| compound | space group | system | theory | remark | result |
|---|---|---|---|---|---|
| cubic W | Im3̄m | S substituting for W at the unstable stacking fault for 1/2[111̄] slip on (112) | r²SCAN | - | Bader charge of S at the site nearest the fault plane -1.08 e; distance between sulfur and its closest atom, for S on the site nearest the fault plane 2.428 Å; Bader charge on S in the bulk-like region far from the fault -0.97 e; distance between S and its closest neighboring atom, far from the fault 2.439 Å; relaxation volume Ω_rel in the bulk-like region distant from the fault -1.6 Å³ |
| hydroxyl-covered monoclinic HfO₂(1̄11) with OH densities of 2.3 nm⁻² (terminal) and 2.3 nm⁻² (bridging) | - | S atom (bonded to 3 O and C) of intact adsorbed MeSO3H, 0.76 nm⁻² coverage | r²SCAN on r²SCAN+rVV10 geometries | at best metastable, as a reacted form is lower | S Bader charge (ground state) 3.14 e; Bader charge on S in the core-hole state, including the charge of the hole 2.25 e; adsorbate's uptake of Bader electrons in response to core ionisation (overstates the charge transfer) 0.17 |
| cubic Cu | Fm3̄m | substitutional S on the Cu site at the (111) extrinsic stacking fault | r²SCAN | - | Bader charge of S at the site nearest the fault plane -0.75 e; distance between sulfur and its closest atom, for S on the site nearest the fault plane 2.557 Å; Bader charge on S in the bulk-like region far from the fault -0.75 e; distance between S and its closest neighboring atom, far from the fault 2.559 Å; relaxation volume Ω_rel in the bulk-like region distant from the fault 4.0 Å³ |
| bare NiSi (010) substrate (Pnma axes, b < a, c) | - | S atom (bonded to 2 Si and Ni of the surface) of adsorbed atomic S, 0.89 nm⁻² coverage | r²SCAN on r²SCAN+rVV10 geometries | the thin slab distorts; the surface is metastable, as it has a lower form; a bond of the surface opens | S Bader charge (ground state) -1.12 e; Bader charge on S in the core-hole state, including the charge of the hole -0.80 e; adsorbate's uptake of Bader electrons in response to core ionisation (overstates the charge transfer) 0.68 |
| hexagonal InN | P6₃mc | sulfur on a nitrogen site at an I2-type (0001) stacking fault, net charge +1 e | r²SCAN | - | Bader charge of S at the site nearest the fault plane -1.04 e; distance between sulfur and its closest atom, for S on the site nearest the fault plane 2.492 Å; Bader charge on S in the bulk-like region far from the fault -1.06 e; distance between S and its closest neighboring atom, far from the fault 2.492 Å |
| tetragonal MoSi₂ | I4/mmm | substitutional S on the Si site at a stacking fault on the (110) plane, fault vector 1/4[11̄1] | r²SCAN | - | Bader charge of S at the site nearest the fault plane -0.90 e; distance between sulfur and its closest atom, for S on the site nearest the fault plane 2.488 Å; Bader charge on S in the bulk-like region far from the fault -0.88 e; distance between S and its closest neighboring atom, far from the fault 2.545 Å; relaxation volume Ω_rel in the bulk-like region distant from the fault 1.0 Å³ |
| dehydrated amorphous SiO₂ with strained, exposed Si sites and 1.4 free OH/nm² | - | S atom (bonded to H and C, and to Si of the surface) of intact adsorbed BuSH, 0.69 nm⁻² coverage | r²SCAN on r²SCAN+rVV10 geometries | one small patch, and a learned potential made the glass; the surface is metastable, as it has a lower form | S Bader charge (ground state) -0.12 e; Bader charge on S in the core-hole state, including the charge of the hole -0.11 e; adsorbate's uptake of Bader electrons in response to core ionisation (overstates the charge transfer) 0.18 |
| 2H-WS2 | P63/mmc | Cl on S's site, 2H polytype, at the measured lattice, charge +1, atom: S with 3 W at 2.40 Å, 3.2 Å from the defect | r²SCAN | - | net Bader charge on S in the ground state -0.67 e; shift in the QTAIM atomic charge of S from its value in the defect-free crystal 0.01 e |
| cubic AlP | F4̄3m | sulfur replacing phosphorus at the intrinsic stacking fault on the (111) plane, net charge +1 e | r²SCAN (VASP) | - | Bader charge of S at the site nearest the fault plane -1.6 e; distance from S on the site closest to the fault plane to its nearest Al neighbor 2.439 Å; off-site shift Δr(S) at the site closest to the fault 0.00 Å; Bader charge on S in the bulk-like region far from the fault -1.6 e; shortest S–Al bond length far from the fault 2.437 Å; off-center displacement of S far from the fault 0.00 Å |
| cubic Ge | Fd3̄m | substitutional S on the Ge site at the (111) extrinsic stacking fault, net charge 0 e | r²SCAN (VASP) | - | Bader charge of S at the site nearest the fault plane -0.6 e; distance from S on the site closest to the fault plane to its nearest Ge neighbor 2.495 Å; off-site shift Δr(S) at the site closest to the fault 0.02 Å; Bader charge on S in the bulk-like region far from the fault -0.6 e; shortest S–Ge bond length far from the fault 2.543 Å; off-center displacement of S far from the fault 0.01 Å |
| BN | F-43m | S on N's site at the coherent twin boundary on (111), a rotation twin, charge +1 | r²SCAN | - | Bader charge of S at the site nearest the fault plane -1.46 e; distance between sulfur and its closest atom, for S on the site nearest the fault plane 1.786 Å; Bader charge on S in the bulk-like region far from the fault -1.47 e; distance between S and its closest neighboring atom, far from the fault 1.784 Å |
| O-covered Mo(110) (0.50 ML, threefold sites, 2×1) | - | S atom (bonded to 2 C, and to Mo of the surface) of intact adsorbed thiophene, 0.89 nm⁻² coverage | r²SCAN on r²SCAN+rVV10 geometries | - | S Bader charge (ground state) 0.16 e; Bader charge on S in the core-hole state, including the charge of the hole -0.06 e; adsorbate's uptake of Bader electrons in response to core ionisation (overstates the charge transfer) 0.51 |
| bare Si(100), with buckled dimers (p(2×2)) | - | S atom (in C2H5S; bonded to C, and to Si of the surface) of reacted EtSH (split into C2H5S (on Si) and H (on Si)), coverage 0.85 per nm² | r²SCAN on r²SCAN+rVV10 geometries | other products may be lower | S Bader charge (ground state) -0.70 e; Bader charge on S in the core-hole state, including the charge of the hole -0.42 e; adsorbate's uptake of Bader electrons in response to core ionisation (overstates the charge transfer) 0.33 |
| B4 ZnO | - | F(O)-S(O), charge +1, atom: S with 4 Zn at 2.22 to 2.25 Å, part of the defect | r²SCAN | - | net Bader charge on S in the ground state -0.97 e |
| cubic Al | Fm3̄m | (111) cleavage through a layer of substitutional S on Al sites, Γ_S = 3.63 nm⁻² (1 per 4 primitive 2D cells), cell charge q = 0, cut between atomic planes spaced by 2.30 Å, post-cleavage state with S on the geometry-optimized surface | r²SCAN | - | Bader charge on S -1.59 e; closest S-Al contact 2.297 Å; height h_S above the highest host surface atom 0.87 Å |
| CoAl | Pm-3m | S trapped at a vacancy of Co, S next to 8 Al and 6 Co | r²SCAN | run without spin, though r2SCAN would give the crystal moments | Bader charge on S -1.72 e; V_Bader(S) 18.5 Å³ |